Simulation summary

## a free-standing (010) film of 6 cation layers cut from antipolar orthorhombic (Pbca) Hf0.5Zr0.5O2, indexed on a 10.0 × 5.2 × 5.1 Å cell, Hf and Zr in alternate planes, with 5 H2O taken up on each face per 51 Å² cell
r²SCAN on r²SCAN+rVV10 geometries results
remark: the same calculation in r2SCAN+rVV10 missed its lab check; the bare film is only metastable
average adsorption energy E_ads per H2O molecule, referenced to the clean slab (negative if favourable): -1.338 eV

## free-standing (110) slab of tetragonal (P42/nmc) ZrO2 with 6 cation layers, indices for (a, b, c) = (3.6, 3.6, 5.2) Å, 2 H2O(ads) per 26 Å² on each side
LDA on r²SCAN+rVV10 geometries results
remark: the same calculation in r2SCAN+rVV10 missed its lab check; the bare film is only metastable
average adsorption energy E_ads per H2O molecule, referenced to the clean slab (negative if favourable): -2.295 eV

## isolated slab with 6 metal-atom layers built from bulk ferroelectric Pca21 HfO2 in the (010) orientation, polar axis along c, 1 O replaced by NH on each surface per 26 Å² cell
LDA on r²SCAN+rVV10 geometries results
remark: not checked against measurements; the bare film is only metastable
reaction energy relative to the bare film per O replaced by NH, with NH3 consumed and H2O released (negative if favorable): 1.302 eV